DFT results

When a freestanding sheet of H$_{2}$S$_{2}$Sr is calculated with HSE06+D3, the calculated smallest valence-to-conduction band gap at the same k-point is 4.916 eV.